Simulation summary

ordered MoS1.5Se0.5 (No. 25), neutral S vacancy defect (Vac_S) (site 2 of 3), 24-atom cell, from the pure elements | LDA (remark: doubtful: it includes the strain energy of another functional's geometry) | ΔEf 3.66 eV
AuInSe2 (R3m) | PET-OMAD-S (machine-learned potential) | mean atomic volume 27.2 Å^3/atom
WAl5 (P6322), (10-10) surface, 8.4 Å film | revPBE | density of states N(E) averaged over approximately EF ± 0.2 eV 0.476 states/eV per atom
glaserite-type K1.5Na0.5CrO4, Sr replacing K (Sr_K) (14-fold site), 1 in 6 | PBE | substitutional energy -1.27 eV
alpha-iron(II) sulfate (No. 63) | PBEsol | maximum spin magnetic moment on a single atom 3.515 μ_B [observed: ordered moment = 4.1 μB (orthorhombic, for Fe, 4.2 K)]
ordered GeS0.5Se0.5 (No. 31), Al replacing Ge (Al_Ge) (next to 3 S), 1 in 16 | rev-vdW-DF2 | lattice parameter a 3.778 Å | b-axis lattice constant 10.78 Å | cell parameter along the c axis 4.374 Å | avg. dopant–NN distance (3 neighbors) 2.300 Å | relative variation of the volume per atom -0.284 %
InN (indium(III) nitride) (No. 216), Pb replacing In (Pb_In), 1 in 16 | PW91 (remark: doubtful: it includes the strain energy of another functional's geometry) | substitutional energy 1.49 eV
(010) InGa2PSb2 surface (No. 44), 4.3 Å film | PBEsol | γ_surf 0.49 J m⁻²
KBiO3 (potassium bismuthate) (No. 167) | HSE06@PBE (remark: doubtful: the step to a band edge, which was taken from another method's bands, may not hold here) | calculated band gap Eg 0.41 eV [observed: KBiO3 (phase not stated): band gap = 2.04 eV]
PbSnSTe (Pmmn), (100) surface, 6.5 Å film | PBE | WF 4.00 eV
GeBrI (No. 156), nanosheet, 1 layer | r2SCAN (remark: doubtful) | E_vac − E_VBM 6.20 eV
ullmannite-type PdSbS (P213), (001) surface, 9.4 Å film | PBE | WF 4.76 eV
Ba2ZnTeO6 (No. 225) | MACE-MPA-0 (machine-learned potential) | G_Hill 41.53 GPa | polycrystalline Young's modulus (Hill) 109.3 GPa | c11 122.4 GPa | c12 87.25 GPa | c44 72.98 GPa | Voigt-Reuss-Hill Poisson ratio ν_VRH 0.316
TaSbNbAsO10 (Amm2) | MACE-MPA-0 (machine-learned potential) (remark: doubtful: the cell and its end members may not have kept one structure) | energy of mixing ΔE_mix (reference states: Ta2NbAsO10 and Sb2NbAsO10, both in space group Amm2) 8.846 meV/atom
(001) Co2AgCu2 surface (No. 12), 4.3 Å film | PBEsol | total magnetic moment per atom 0.81 μB/atom
Pd2Au3Ag (No. 12) | PET-OMAD-S (machine-learned potential) | mean atomic volume 16.0 Å^3/atom